With PET-OMat-S (machine-learned potential), we obtain for monoclinic Cd7Sn3 [#12] a bulk modulus of 43 GPa. With r2SCAN meta-GGA, we obtain for rhombohedral B2Sc3N5 [#160] (remark: doubtful) a mean electron effective mass of 1.79 electron masses. Calculations on trigonal Hf4CN3 [#164] (in the unit cell of Nb4CN3) with HISS yield a calculated band gap of 0.00 eV. With r2SCAN meta-GGA, we obtain for rhombohedral GaAl6Sb7 [#160] a volume of 29.4 Å³ per atom. With SevenNet-l3i5 (machine-learned potential), we obtain for rhombohedral Sr2ScNbO6 [#148] a volume of 13.6 Å³ per atom. Calculations on rhombohedral Mg2Cd3S3Te2 [#160] (uniaxially strained by +1.6% along [11-20]) with HSE06 hybrid DFT yield a lattice constant a of 4.294 Å, a lattice constant c of 52.78 Å, a density of 4.309 g/cm³, a mean distance to the nearest neighbour of 2.573 Å, a shortest distance from S to its first shell of neighbours of 2.447 Å and a longest distance from S to its first shell of neighbours of 2.609 Å. With SCAN+rVV10, we obtain for Cs2Rb2CdP2 [R-3m] a hole mass (harmonic mean over directions) of 1.342 m_e. Calculations on orthorhombic InGaAl2N4 [#25] with r2SCAN meta-GGA (remark: without LO-TO splitting) yield a highest zone-center phonon frequency of 716 cm⁻¹. Calculations on hexagonal RbBrF2 [#194] with MGGAC yield a mean electron effective mass of 1.13 electron masses. With DFT-LDA, we obtain for cubic Mg2AuCu [#225] a lowest optical phonon at the zone centre (negative if imaginary) of 88.14 cm⁻¹. With PET-OMat-S (machine-learned potential), we obtain for PdCoO2 delafossite (sheared by +2.4% between the [11-20] and [0001] axes) an energy relative to the unstrained cell of 1.064 meV/atom and a shear stress of 1.314 GPa. With r2SCAN meta-GGA, we obtain for cubic K2SrOsO6 [#225] a volume of 15.7 Å³ per atom.